formula, system, method, remark, result
V_O near the interfaces of a HfO2/SiO2 bilayer on Si(110), "2.2 Å into the amorphous SiO2 from interface 2, the first interface of SiO2 with HfO2, at a site bonded to 1 Hf + 1 Si", r2SCAN, one site in one model; the same calculation in HSE06 missed its lab check, U_eff (q = +1) 0.42 eV
(100)-oriented orthorhombic Hf0.5Zr0.5O2 on amorphous SiO2, "O atom (bonded to 1 Si at 1.70 Å, 1 Zr at 2.06 Å and 1 Hf at 2.20 Å; 2.2 Å from the defect's centre; 0.1 Å into the amorphous SiO2 from the interface) at an O vacancy (charge -2; 0.3 Å into the orthorhombic Hf0.5Zr0.5O2 from the interface) in a stack", HSE06 ΔSCF, atoms' shifts narrowly missed their lab check; one small model of the interface; the alloy is an ordered stand-in; includes this model's interface dipole, core-level O 1s binding-energy shift (relative to the mean line inside the orthorhombic Hf0.5Zr0.5O2 without the defect) -0.62 eV
perovskite phase of BaTiO3, "(001) film clamped to the lattice of SrMoO3, space group Cm, pseudocubic axes a ≤ b", LDA, not checked against measurements, mean Ti polar displacement ⟨ua⟩ 0.031 Å; b component of the average Ti polar displacement 0.031 Å; mean polar off-centring of titanium along the c axis 0.120 Å
gaseous Nb(NH2), name: amidoniobium, binary-encounter-Bethe (BEB) theory on Hartree-Fock orbitals with an ωB97M-V threshold, not checked against measurements; Hartree-Fock's electronic state may differ from DFT's, total electron impact ionisation cross-section at 50 eV 9.04 Å²; total electron impact ionisation cross-section at 70 eV 9.08 Å²; total electron impact ionisation cross-section at 100 eV 8.55 Å²; total electron impact ionisation cross-section at 200 eV 6.58 Å²; total electron impact ionisation cross-section at 500 eV 3.80 Å²; total electron impact ionisation cross-section at 1000 eV 2.29 Å²